Computed values

Compound & Space group & Case & Method & Remark & Formation energy [eV] \\
\hline
CuAlSSe & Cm & neutral Se-on-S antisite, under -2.25% of biaxial strain in the (11-20) plane (on the ordered crystal's own axes), 36-atom cell, from the pure elements & DFT (PBEsol) & doubtful: it includes the strain energy of another functional's geometry & 0.7 \\